First-principles data

An O atom (bonded to 2 In and 2 Zn; 3.11 Å from the defect) at an O vacancy holding two H (charge 0; as two H on metals; the missing O was bonded to 3 In and 1 Zn; nearest metals Zn at 1.9 Å, In at 2.2 Å, In at 2.2 Å, In at 2.3 Å and Zn at 3.0 Å) in amorphous-phase InGaZnO4 was studied in DFT (r2SCAN) (remark: such values missed their lab check; a learned potential made the glass; the sign means little, as η is near 1), where its oxygen-17 quadrupolar coupling C_Q equals -1.80 MHz and its quadrupolar asymmetry equals 0.93. The reaction MoO2Br2 → MoO2Br* + Br* on bare Ru(0001) (1.01 nm² cell, gas at 10 Pa) was studied in transition-state theory on optB88-vdW//r2SCAN+rVV10 (remark: r2SCAN+rVV10 missed its lab check on sticking probabilities; an upper limit; no saddle was found), where its log10 of the reaction probability at 250 °C equals 0.0. Within CCSD(T)//ωB97X-D3(BJ), the gas-phase dissociation SbClBr2 → SbBr2 + Cl (remark: not checked against measurements) is found to have a D_0 of 3.28 eV. Within PBE0-D3(BJ)//ωB97X-D3(BJ), the gas-phase dissociative electron attachment e⁻ + SiMe3(OAc) → SiMe3 + OAc⁻ (remark: not checked against measurements) is found to have a thermodynamic threshold energy at 0 K of 1.95 eV. A substrate-free layer, 1.14 nm thick, parallel to the (110) plane of nickel disilicide [Fm-3m, #225] (6 atomic layers, 300 K, current along [001]) was studied in RPBE on rescaled r2SCAN geometries (remark: not checked against measurements), where its width-normalized ballistic conductance equals 7.42 G₀/nm, its specific ballistic conductance Gb/A equals 0.495 ×10¹⁵ S/m², its ballistic G/A as a fraction of the bulk value equals 0.870 and its σ/σ_bulk (same constant τ) equals 0.743. Within rev-vdW-DF2, the Rh(CH3NC(CH3)NCH2) adspecies on (110)-oriented RhAl ending in a mixed Al/Rh layer is found to have an internal C-C bond length of the adsorbate of 1.50 Å. layered hexagonal (held flat) Al0.75Sc0.25N with Mg on 18.8% of the cation sites and compensating vacancies on 6.25% of the N sites (stress-free, one quasi-random Al27Sc12Mg9N45 cell) was studied in DFT (r2SCAN) (remark: the same calculation in HSE06 missed its lab check), where its computed bandgap energy (counting any defect levels) equals 1.11 eV. 7 atomic planes of N-terminated cubic (rock-salt) TaN(111) sandwiched between two fcc Al(111) electrodes (listed from the bottom up, matched at 16:13:16 surface cells, strained by up to 0.5%, each crystal's close-packed rows turned from the last one's by 14° then 14°, the two leads aligned) was studied in r2SCAN + Landauer transport (remark: this method missed its lab check on sharp joins of pure metals; an idealized interface), where its Sharvin-corrected specific resistance equals 9.05 fΩ m², its ⟨R⟩, average electron reflection probability equals 92.7 % and its ballistic Landauer conductance per unit area equals 0.1025 ×10¹⁵ S/m². Within LC-ωPBE-D3(BJ)/SMD//B3LYP-D4 with no outer waters, the exchange reaction H4SiO4 + [Sb(OH)4]⁻ ⇌ H2O + [Sb(H2SiO4)(OH)2(H2O)]⁻ in aq. solution (ligand, in any protonation state: silicate) (remark: not checked against measurements, and ωB97M-V/SMD's mean absolute error on binding constants is 8.1 log units) is found to have a decadic logarithm of Keq at 25 °C of 3.4. Within RPBE//r2SCAN+rVV10, the removal of one surface atom as GeBr(g) on HBr adsorbed on clean Ge(100)-p(2×2) with tilted dimers, 1.6 molecules nm⁻² (1.28 nm² cell) (remark: not checked against measurements; an upper bound) is found to have a removal energy at the easiest site found, with any ligands taken from the surface of 3.34 eV. Within r2SCAN+rVV10, tetragonal (P42/nmc) ZrO2 co-doped with Gd on 6.25% and Si on 3.12% of the cation sites, with compensating vacancies on 1.56% of the O sites (stress-free, one quasi-random Zr29Gd2SiO63 cell) is found to have a ⟨Z*⟩ of Gd of 4.07 e, a ⟨Z*⟩ of Zr of 5.39 e, a ⟨Z*⟩ of Si of 3.76 e and a ⟨Z*⟩ of O of -2.67 e. Si on Zr's site in a stack of orthorhombic Hf0.5Zr0.5O2 between W(001) electrodes with 6.0 more O per nm² (3.5 Å from the electrode's outer plane at interface 1, in the orthorhombic Hf0.5Zr0.5O2, at a site bonded to 7 O, 7.5×10¹³ per cm²) was studied in DFT-PBEsol (remark: one site in one model; the defect moves or rebonds away from this site), where its electron transfer to the electrode from the defect (QTAIM/Bader), number of electrons equals -0.05 and its Bader charge of the Si atom equals 3.20 e. A substitutional iron impurity at the zirconium site in m-zirconium dioxide (charge 0, spin 2, about C1 symmetry, nucleus: Zr with 7 O at 2.04 to 2.27 Å, 3.15 Å from the atom with the most spin) was studied in hybrid DFT (HSE06) (remark: hardly checked against measurements for such a metal; the ground state is unsure; the isotropic part is numerically unsure by about 3 MHz; the isotropic part lacks core polarization), where its ⁹¹Zr isotropic hyperfine coupling constant equals -3.73 MHz. F on O's site in amorphous In-Zn oxide (In:Zn = 1:5) (Fermi level at the conduction band minimum, against ½F2 and ½O2) was studied in hybrid DFT (HSE06) (remark: a learned potential made the glass; not checked against measurements), where its formation energy standard deviation among defect sites, charge +1 equals 0.34 eV. Within rev-vdW-DF2 on r2SCAN+rVV10 geometries, the reaction Si-O + NH3 → Si-NH2 + H-O of one molecule with one Si-O bond in organosilicate glass (SiCOH) with CH2 as a quarter of its bridges (modelled as Si32C16O48H32) (at one 1.62 Å bond picked as typical, with the attacked Si bonded to 4 O, and the leaving O to 2 Si at an angle of 136° to the bond) (remark: barely checked against measurements; the glass is a bond-switching model; probably about 0.2 eV too low, to judge by coupled cluster on molecules) is found to have a ΔE‡ (relative to the separated gas molecule and glass) of 1.94 eV and an ETS − E(lowest state of the molecule beside the bond) of 2.00 eV. A substitutional germanium impurity at the silicon site in dinickel silicide [Pnma, #62] was studied in RPBE (remark: not checked against measurements), where its defect formation energy relative to the lowest-energy Ge site at the Ni-rich limit where a native defect becomes spontaneous equals 0.00 eV, its defect formation energy relative to the lowest-energy Ge site at the Si-rich limit where a native defect becomes spontaneous equals 0.00 eV and its E_f − E_f,min for Ge sites at mid-range chemical potentials equals 0.00 eV. Within ωB97M-V//ωB97X-D3(BJ), a reaction intermediate of NbI5 + BH3 → NbHI4 + BH2I (ligand exchange, gas phase) (singlet, with both the old and the new bonds) (remark: not checked against measurements) is found to have an enthalpy relative to the separated reactants at 298 K of -79.3 kJ/mol. Within r2SCAN with half a core hole, an O atom (neighbours Zn at 2.02 Å (which has 4 O), In at 2.14 Å (5 O), Zn at 2.24 Å (5 O), In at 2.36 Å (6 O)) in amorphous In-Ga-Zn oxide (In:Ga:Zn = 5:1:6) (defect-free, quenched sample 4, 1 eV broadening, energy scale calibrated to ZnO's measured peak) (remark: not checked against measurements; a learned potential made the glass) is found to have an O K-edge absorption intensity at the top of peak 1 of 2 (as a cross section) of 1.13 Mb and an O K-edge XAS peak cross-section (peak 2 of 2) of 0.91 Mb. Within LAK on r2SCAN geometries, a Zn atom (bonded to 4 O; 2.96 Å from the defect) at an O vacancy holding one H (charge +1; as H on metal; the missing O was bonded to 1 In and 2 Zn; nearest metals Zn at 1.9 Å, In at 2.1 Å, Zn at 2.4 Å, Zn at 3.0 Å and Zn at 3.0 Å) in amorphous phase of In-Ga-Zn-O with 1:3:6 cation stoichiometry (remark: such values missed their lab check; a learned potential made the glass) is found to have a nuclear quadrupole coupling constant C_Q of ⁶⁷Zn of -19.5 MHz. the gas-phase reaction GaMe2(hmds) → GaMe2 + hmds (hmds: bis(trimethylsilyl)amido) was studied in a collision-limit estimate on ωB97M-V//PBE0-D3(BJ) (remark: not checked against measurements), where its upper bound on log10(k∞/s⁻¹) at 200 °C equals -23.7, its upper bound on log10(k∞/s⁻¹) at 300 °C equals -16.0 and its upper bound on log10(k∞/s⁻¹) at 400 °C equals -10.6. Within ωB97X-D3(BJ), the product complex of the gas-phase reaction Si(OCH3)3(CH2CH2CH3) + HOSiH2OSiH2OH → Si(OCH3)2(CH2CH2CH3)(OSiH2OSiH2OH) + CH3OH (singlet; path: proton relay through the neighboring OH; second reactant: a molecular model of a pair of neighbouring silanols; surface modeled: silica) is found to have a r(Si–O) for the bond made in the reaction of 1.62 Å, a MBO(Si–O) for the bond formed during the reaction of 1.15 and a r(H–O) for the bond made in the reaction of 0.98 Å. the [ZnCl4]²⁻ dianion in the aqueous phase (tetrahedral, singlet) was studied in ωB97M-V/SMD//B3LYP-D4 with no outer waters, where its Wiberg index for the zinc–chlorine bond equals 0.21. Within PBEsol ΔSCF on r2SCAN+rVV10 geometries, a surface Ru atom (bonded to H, 6 Al and 4 Ru, and to Si of the adsorbate; 0.2 Å above the adsorbate-free surface's top heavy atom) beside reacted SiH(NMe2)3 (split into C6H18N3Si (on Ru) and H (on Ru)) on clean RuAl(110) slab (coverage 1.00 per nm²) (remark: its lab check passed, but had no case like this; other products may be lower) is found to have an EB(Ru 3d5/2) − EB(substrate Ru 3d5/2) of 0.26 eV. A substitutional lanthanum impurity at the hafnium site in HZO [P-1, #2] (an ordered alloy, in the growth that favours it most, with chemical potentials relative to the elements of -8.08 eV for La and -9.21 eV for Hf) was studied in r2SCAN with HSE06 band edges (remark: not checked against measurements), where its defect formation energy of the +1 charge state for EF at the valence band edge equals 2.42 eV, its defect formation energy of the -1 charge state for EF at the valence band edge equals 3.96 eV and its defect formation enthalpy with the Fermi energy at midgap equals 1.27 eV. Within r2SCAN-D4//ωB97X-D3(BJ), the gas-phase ion-pair formation e⁻ + Ti(C5Me5)(OMe)2 → Ti(C5Me5)(OMe)⁺ + OCH3⁻ + e⁻ (remark: not checked against measurements) is found to have a thermodynamic threshold energy at 0 K of 8.54 eV. Within ωB97M-V//ωB97X-D3(BJ), the gas-phase dissociation TaCl4(SMe)⁺ → TaCl3(SMe)⁺ + Cl (remark: not checked against measurements) is found to have a 0 K dissociation energy of 1.77 eV. Within RPBE-D3//r2SCAN+rVV10, atomic H adsorbed on fluorinated hexagonal La2O3(0001), with 15.0 F per nm² (coverage 0.83 per nm²) (remark: not checked against measurements; one of several forms of this termination; the surface is metastable, as it has a lower form) is found to have a ΔE_ads (negative means binding) of -0.86 eV and an adsorption energy relative to ½ H2 of 1.43 eV. Within r2SCAN-D4//ωB97X-D3(BJ), the protonolysis reaction MoOF4(g) + N2H4(g) → MoO(NH2NH)F3(g) + HF(g) (remark: the same calculation in ωB97M-V missed its lab check on activation energies; the saddle lies below the separated products) is found to have an activation enthalpy ΔH‡ at 298 K for the singlet pathway from isolated reactants of -19.4 kJ/mol. Substitutional tin in cubic diamond (carbon) (in its lowest form at each charge) was studied in hybrid DFT (HSE06), where its relaxation volume in charge state 0 equals 16.5 Å3, its strain derivative of the formation energy in charge state 0 under tensile biaxial strain in the (001) plane equals -853 meV/% and its strain derivative of the defect formation energy under uniaxial tension along [110], charge state 0 equals -422 meV/%. Within HSE06 on r2SCAN geometries, the extrinsic SF on (111) in indium phosphide [F-43m, #216] (remark: not checked against measurements) is found to have a fault energy per unit area of 16.2 mJ/m². the reaction SiI* → I* + Si* on Ru/Si-terminated CsCl-type RuSi(110) was studied in rev-vdW-DF2 (remark: not checked against measurements), where its reaction energy with each species adsorbed separately equals -0.08 eV. a free-standing (0001) film of 8 cation layers cut from α (corundum, R-3c) Al2O3 (indexed on a 4.8 × 4.8 × 13.0 Å cell, with 2 HF taken up on each face per 20 Å² cell) was studied in one-shot HSE06 on r2SCAN+rVV10 orbitals and geometries (remark: not checked against measurements; sensitive to the arrangement of H; the k-mesh can miss a band edge), where its ionization energy (IE) on the side with the higher vacuum energy equals 8.16 eV and its ionisation energy I measured to the lower of the slab's two vacuum levels equals 6.67 eV.